DFT results

Compound; Case; Functional; Remark; Result
amorphous phase of In-Ga-Zn-O with 10:1:1 cation stoichiometry; In atom (bonded to 7 O at 2.17 to 2.45 Å), quenched, defect-free, sample ID 2; DFT (r2SCAN); "such values missed their lab check, which had only other elements; a learned potential made the glass"; "¹¹⁵In NMR quadrupolar coupling parameter C_Q 203 MHz; EFG asymmetry parameter η 0.69"
GaAs; Ta_{Ga} defect; r2SCAN with HSE06 band edges; such peaks were too low in GaN; peak photon energy emitted if electron capture by the +1 charge state is radiative 0.70 eV
reactant complex of the gas-phase abstraction Rh(acac)(cod) + OH → Rh(cyclo[CH2CH2CHCHCH2CHCHCH])(acac) + H2O; "doublet; acac: acetylacetonate, cod: 1,5-cyclooctadiene"; r2SCAN-D4//ωB97X-D3(BJ); not checked against measurements; H − H(separated reactants) at 298 K -149.9 kJ/mol
gas-phase ion-pair formation e⁻ + SnMe3(OH) → SnMe3⁺ + OH⁻ + e⁻; -; CCSD(T)//ωB97X-D3(BJ); not checked against measurements; thermochemical threshold at 0 K 8.74 eV
*HCOO → *HCO + *O over Mo(110); -; r2SCAN+rVV10//rev-vdW-DF2; the same calculation in rev-vdW-DF2 missed its lab check; forward barrier Ea,fwd, referenced to the adsorbed reactant 0.26 eV
methylated amorphous SiO2 (a model of SiOCH), with 2.8 Si-CH3 and 1.4 OH per nm²; reaction O-H* + Ru(PhEt)(Et-chd) → O-Ru(Et-chd)(PhEt·H)* (Ru(PhEt)(Et-chd) = (1-ethyl-1,4-cyclohexadiene)(ethylbenzene)ruthenium), 1.45 nm² cell; optB88-vdW//r2SCAN+rVV10; "not checked against measurements; one patch of a glass that a learned potential made; the slab may have a lower form"; reaction energy before product desorption, relative to the separated reactants -0.68 eV
alpha-Al₂O₃; Ge_{Al}-Hᵢ pair, charge -2, C3 symmetry, local vibrational mode: the 2nd highest of 2, a bend or wag of H across its bonds to Ge and Al, 2-fold degenerate; DFT (r2SCAN); -; "Δω_harm (H→D at the defect) -321.0 1/cm; harmonic isotopic frequency ratio ω_H/ωD (D substituted for the H atom of the defect) 1.357"
bare NiSi (010) substrate (Pnma axes, b < a, c); "surface Si atom (bonded to 4 Ni and Si, and to N of the adsorbate; level with the adsorbate-free surface's top heavy atom) beside intact adsorbed N2H4, surface concentration Γ = 0.89 nm⁻²"; r2SCAN on r2SCAN+rVV10 geometries; "the thin slab distorts; the surface is metastable, as it has a lower form; at best metastable, as a reacted form is lower"; "ground-state partial charge on Si from Bader analysis 0.73 e; Bader charge on core-ionised Si, counting the hole's positive charge -0.02 e"
an isolated pair of neutral Al and Y atoms; lowest electronic state found, head-on collision, by centre-of-mass energy; scalar-relativistic LDA; not checked against measurements; "r_min at 1 eV 1.999 Å; r_min at 3 eV 1.837 Å; r_min at 10 eV 1.573 Å; r_min at 30 eV 1.311 Å; r_min at 100 eV 1.012 Å; r_min at 300 eV 0.732 Å"
V_O defect in the interface region of a-HfO₂ on a-In₃GaZn₂O₈; 1.4 Å into the amorphous HfO2 from interface 2, total charge +2, reaction: H in the O vacancy + H on a nearby anion → the vacancy + H2; HISS + transition-state theory with a kT/h prefactor; "one path at one site in one model; the H2 is bound to the site; an end point may not be fully relaxed; may include a change elsewhere in the stack; not checked against measurements"; "log10(k_rev/s⁻¹) with zero-point energy correction at 125 °C 8.9; log10(k_rev/s⁻¹) with zero-point energy correction at 400 °C 10.8"
amorphous WO₃ with 4.1 OH/nm² (model of the native oxide on W); "HfCl4 adsorbed on a full inhibitor layer of acetic acid (bound by AcOH + OH* → C2H3O2* + H2O; 3.4 per nm²), 1.46 nm² surface unit cell"; rev-vdW-DF2//r2SCAN+rVV10; "not checked against measurements; one patch of a glass that a learned potential made"; energy change on adsorption of the intact molecule (negative if bound) -1.14 eV
supported Ta_4 cluster on bare WC(0001), W-terminated; unreacted with the surface; r2SCAN+rVV10; this method missed its lab check; energy of the heaped or upright form less the flat-lying form 1.20 eV